Formula, Symmetry, Case, Theory, Remark, Result
AgPdSrSi2(100) surface, "I-4m2, #119", thickness t = 4.3 Å, vdW-DF3-opt2, -, density of states within about 0.2 eV of the Fermi level 0.450 states/eV per atom
ordered InTe0.5Se0.5, "R-3m, #166", -, r²SCAN+D3(BJ), -, density of states within about 0.4 eV of the Fermi level 0.462 states/eV per atom
Co3Fe2(10-11) surface, "R-3m, #166", thickness t = 8.5 Å, BEEF-vdW, not the ground state, density of states within about 0.2 eV of the Fermi level 0.998 states/eV per atom; spin polarisation near the Fermi level -68.65 %; largest spin moment on one atom 2.773 μB
KN2O2SF5, "P2_1/m, #11", "P-on-N substitution (2-fold site), substituted fraction x = 1/8", PET-OMAD-S+D3(BJ) (machine-learned potential), -, substitution energy 0.47 eV
KCl2, C2/m, "(010) surface, 4.3 Å film", HSE, -, ionization energy 7.15 eV
Ti2TaMn, P4/mmm, "(110) surface, 16.8 Å film", GGA-PBEsol, -, density of states within about 0.2 eV of the Fermi level 1.007 states/eV per atom
Sr4CaS5, I4/mmm, "(100) surface, 4.2 Å film", HSE, -, mean distance to the nearest neighbour 2.769 Å; distance between the film's outermost nuclei 2.482 Å; shortest distance between two atoms 2.680 Å
MoNbTa2B4, "Amm2, #38", "neutral B-site vacancy (site 2 of 3), 24 atoms per supercell, pure elements as reference", HSE, doubtful: it includes the strain energy of another functional's geometry, defect formation energy 1.98 eV